{"compound": "amorphous SiO₂ with 4.1 × 10¹⁴ Si-CH₃ groups/cm²", "system": "etch step (*O)2Si(CH3)2 + HF(g) + HF(g) → (*O)SiF(CH3)2 + *OH + HF(g) (HF breaking the Si-O back bond, with a second HF as the proton's relay), site: Si, initial bonds: O 1.64 Å, O 1.65 Å, C 1.84 Å, C 1.85 Å, bond broken: 1.65 Å, cell area: 1.45 nm²", "method": "transition-state theory on rev-vdW-DF2//r²SCAN+rVV10", "remark": "r2SCAN+rVV10 missed its lab check on barriers; may include the release of crowding strain; one patch of a glass that a learned potential made; one site of one small amorphous model", "log10 of the rate constant in s⁻¹ for reaction from the adsorbed state at 25 °C": -5.6, "log10 of the rate constant in s⁻¹ for reaction from the adsorbed state at 250 °C": 1.6, "log10 of the rate constant in s⁻¹ for reaction from the adsorbed state at 600 °C": 5.4}
{"compound": "bare Si(001)-(2×1) surface, biaxial strain +3.0%", "system": "reaction Ge (adatom) + Si (top layer) → Ge (top layer) + Si (adatom) (an adatom's exchange into the top layer), 2.51 nm² supercell", "method": "transition-state theory on RPBE//r²SCAN+rVV10", "remark": "not checked against measurements; a bare dimer is flat rather than buckled in some state; on this stretched face a flat dimer may be lower", "log₁₀ of the first-order rate constant for crossing the barrier from the start of the path, in s⁻¹, at 400 °C": 2.7, "log₁₀ of the first-order rate constant for crossing the barrier from the start of the path, in s⁻¹, at 600 °C": 5.1, "log₁₀ of the first-order rate constant for crossing the barrier from the start of the path, in s⁻¹, at 800 °C": 6.6, "log₁₀ of the first-order rate constant for crossing the barrier from the start of the path, in s⁻¹, at 1000 °C": 7.6}
{"compound": "clean Ge(001)-2×1", "system": "reaction In (second layer) + Ge (top layer) → In (top layer) + Ge (second layer) (direct exchange between the top two layers; the two bonded atoms swap places directly, with no adatom or vacancy to help), 2.56 nm² cell", "method": "transition-state theory on RPBE//r²SCAN+rVV10", "remark": "not checked against measurements", "log10 of the rate constant in s⁻¹ from an intermediate at 300 °C": 9.8, "log10 of the rate constant in s⁻¹ from an intermediate at 400 °C": 10.3, "log10 of the rate constant in s⁻¹ from an intermediate at 500 °C": 10.7}
{"compound": "Ru(0001) with a terrace Br coverage of 1.0 nm⁻²", "system": "etch step *Ru + *Br → RuBr(g) (the Ru is an adatom, and takes Br from the terrace), 1.01 nm² supercell", "method": "transition-state theory on rev-vdW-DF2//r²SCAN+rVV10", "remark": "not checked against measurements; a structure isn't fully relaxed; the products lie above the transition state", "log10 of the first-order rate constant k (s⁻¹) for crossing the barrier at 25 °C": 5.7, "log10 of the first-order rate constant k (s⁻¹) for crossing the barrier at 250 °C": 8.8, "log10 of the first-order rate constant k (s⁻¹) for crossing the barrier at 600 °C": 10.4}
{"compound": "hydroxylated monoclinic ZrO2(-111), with 4.5 bridging OH per nm²", "system": "reaction O-H* + O-Zr(C5H5)(NMe2)2* → (O)2Zr(C5H5)(NMe2)* + HNMe2 (later ligand exchange; following O-H* + ZrCp(NMe2)3 → O-Zr(C5H5)(NMe2)2* + HNMe2; the grafted Zr is bonded to two O of the surface), 1.33 nm² cell", "method": "transition-state theory on ωB97M-V//r²SCAN+rVV10", "remark": "r2SCAN+rVV10 missed its lab check on barriers; a higher saddle may lie on the way; may be largely strain", "base-10 logarithm of the barrier-crossing rate constant in s⁻¹ at 100 °C": 1.9, "base-10 logarithm of the barrier-crossing rate constant in s⁻¹ at 200 °C": 4.3, "base-10 logarithm of the barrier-crossing rate constant in s⁻¹ at 300 °C": 5.8, "base-10 logarithm of the barrier-crossing rate constant in s⁻¹ at 400 °C": 6.9}
{"compound": "amorphous HfO2 with 6.7 OH per nm²", "system": "etch step *Hf + *OH + HF(g) → *Hf-F + H2O(g) (HF turning OH into H2O), 1.19 nm² cell", "method": "transition-state theory on HSE06-D3(BJ)//r²SCAN+rVV10", "remark": "not checked against measurements; one patch of a glass that a learned potential made; other bonds change too; the products lie above the transition state", "log10 of the rate constant (s⁻¹) from an intermediate at 25 °C": 8.5, "log10 of the rate constant (s⁻¹) from an intermediate at 250 °C": 10.5, "log10 of the rate constant (s⁻¹) from an intermediate at 600 °C": 11.6}
{"compound": "Si(111), with one H on each top Si atom", "system": "etch step (*Si)SiF3 + HF(g) + NH3(g) → *SiH + NH3(g) + SiF4(g) (HF breaking the last Si-Si back bond, with NH3 as the proton's relay; once the site has reacted with 2 HF), 1.15 nm² cell", "method": "transition-state theory on HSE06-D3(BJ)//r²SCAN+rVV10", "remark": "r2SCAN+rVV10 missed its lab check on barriers", "log10 of the rate constant (s⁻¹) from the adsorbed state at 25 °C": 1.9, "log10 of the rate constant (s⁻¹) from the adsorbed state at 250 °C": 5.5, "log10 of the rate constant (s⁻¹) from the adsorbed state at 600 °C": 7.3}
{"compound": "clean GaN(10-10), strained by −3.0% in its plane", "system": "reaction NH3(g) → NH2* + H* (dissociative adsorption; NH2 goes to the Ga atom and H to the N atom) at two bonded surface atoms (bare Ga and bare N), 1.24 nm² cell", "method": "transition-state theory on r²SCAN+rVV10", "remark": "this method missed its lab check on barriers", "log10 of the rate constant in s⁻¹ from the adsorbed state at 700 °C": 9.0, "log10 of the rate constant in s⁻¹ from the adsorbed state at 900 °C": 9.8, "log10 of the rate constant in s⁻¹ from the adsorbed state at 1100 °C": 10.3}
{"compound": "unpassivated clean AlAs(110) surface", "system": "reaction Sn (adatom) + Al (top layer) → Sn (top layer) + Al (adatom) (an adatom's exchange into the top layer), 1.36 nm² supercell", "method": "transition-state theory on r²SCAN+rVV10", "remark": "not checked against measurements; a structure isn't fully relaxed", "base-10 logarithm of the barrier-crossing rate constant in s⁻¹ at 400 °C": 0.7, "base-10 logarithm of the barrier-crossing rate constant in s⁻¹ at 550 °C": 2.9, "base-10 logarithm of the barrier-crossing rate constant in s⁻¹ at 700 °C": 4.4}
{"compound": "β-Si₃N₄ (0001) surface with NH₂ and NH densities of 6.0 and 6.0 nm⁻², respectively", "system": "reaction N-WF5* + NH3 → N-WF4(NH2)* + HF (co-reactant's ligand exchange; following N-H* + WF6 → N-WF5* + HF; the grafted W is bonded to one N of the surface; one surface proton has also moved), 1.50 nm² supercell", "method": "transition-state theory on HSE06-D3(BJ)//r²SCAN+rVV10", "remark": "r2SCAN+rVV10 missed its lab check on barriers; the products lie above the transition state", "log10 of the rate constant in s⁻¹ from the adsorbed state at 300 °C": 3.6, "log10 of the rate constant in s⁻¹ from the adsorbed state at 400 °C": 4.6}
{"compound": "bare Ir(111)", "system": "reaction Et* + H* → C2H6 (ligand's removal by adsorbed hydrogen; following C2H6 → Et* + H*), 1.02 nm² cell", "method": "transition-state theory on RPBE//r²SCAN+rVV10", "remark": "not checked against measurements", "base-10 logarithm of the barrier-crossing rate constant in s⁻¹ at 100 °C": 5.6, "base-10 logarithm of the barrier-crossing rate constant in s⁻¹ at 200 °C": 7.2, "base-10 logarithm of the barrier-crossing rate constant in s⁻¹ at 300 °C": 8.3, "base-10 logarithm of the barrier-crossing rate constant in s⁻¹ at 400 °C": 9.0}
{"compound": "GaAs(110), with one OH on each top Ga and one H on each top As", "system": "etch step *Ga + *OH + HI(g) → *Ga-I + H2O(g) (HI turning OH into H2O), 1.35 nm² supercell", "method": "transition-state theory on rev-vdW-DF2//r²SCAN+rVV10", "remark": "not checked against measurements; a higher saddle may lie on the way; the saddle covers only a later part of the step; the surface is metastable, as it has a lower form", "log10(k/s⁻¹) from the start of the reaction path at 25 °C": 10.3, "log10(k/s⁻¹) from the start of the reaction path at 250 °C": 11.1, "log10(k/s⁻¹) from the start of the reaction path at 600 °C": 11.5}
{"compound": "otherwise H-covered 4H-SiC(000-1) with bilayer steps", "system": "reaction Br* + H* → HBr(g) (recombinative desorption) at an atom of a step's edge and the lower terrace's nearest (Si-Br and C-H), 2.62 nm² cell", "method": "transition-state theory on rev-vdW-DF2//r²SCAN+rVV10", "remark": "r2SCAN+rVV10 missed its lab check on barriers; a spin crossing wasn't calculated; the products lie above the transition state", "base-10 logarithm of the barrier-crossing rate constant in s⁻¹ at 1100 °C": 1.0, "base-10 logarithm of the barrier-crossing rate constant in s⁻¹ at 1350 °C": 3.2, "base-10 logarithm of the barrier-crossing rate constant in s⁻¹ at 1600 °C": 4.8}
{"compound": "Mo(110) with a terrace I coverage of 0.9 nm⁻²", "system": "etch step *Mo + *I → MoI(g) (the Mo is an adatom, and takes I from the terrace), 1.12 nm² supercell", "method": "transition-state theory on rev-vdW-DF2//r²SCAN+rVV10", "remark": "not checked against measurements; the products lie above the transition state", "log10 of the first-order rate constant k (s⁻¹) for crossing the barrier at 25 °C": 7.8, "log10 of the first-order rate constant k (s⁻¹) for crossing the barrier at 250 °C": 9.8, "log10 of the first-order rate constant k (s⁻¹) for crossing the barrier at 600 °C": 10.9}
{"compound": "hydroxylated β-Ga₂O₃ substrate, (010) face, OH site density 5.8 nm^-2 (terminal) and 5.8 nm^-2 (bridging)", "system": "reaction O-H* + Sn(tBu)(NMe2)3 → O-Sn(tBu)(NMe2)2* + HNMe2 (first ligand exchange), 1.37 nm² supercell", "method": "transition-state theory on ωB97M-V//r²SCAN+rVV10", "remark": "r2SCAN+rVV10 missed its lab check on barriers; other bonds change too", "log10 of the rate constant in s⁻¹ from the adsorbed state at 100 °C": 9.9, "log10 of the rate constant in s⁻¹ from the adsorbed state at 200 °C": 10.4, "log10 of the rate constant in s⁻¹ from the adsorbed state at 300 °C": 10.7, "log10 of the rate constant in s⁻¹ from the adsorbed state at 400 °C": 11.0}
{"compound": "clean Si(001)-2×1, strained by −1.5% in its plane", "system": "reaction As (second layer) + Si (top layer) → As (top layer) + Si (second layer) (direct exchange between the top two layers; the two bonded atoms swap places directly, with no adatom or vacancy to help), 2.29 nm² cell", "method": "transition-state theory on HSE06-D3(BJ)//r²SCAN+rVV10", "remark": "not checked against measurements; its electronic state is in doubt", "base-10 logarithm of the barrier-crossing rate constant in s⁻¹ at 400 °C": 3.2, "base-10 logarithm of the barrier-crossing rate constant in s⁻¹ at 600 °C": 5.5, "base-10 logarithm of the barrier-crossing rate constant in s⁻¹ at 800 °C": 7.0, "base-10 logarithm of the barrier-crossing rate constant in s⁻¹ at 1000 °C": 8.0}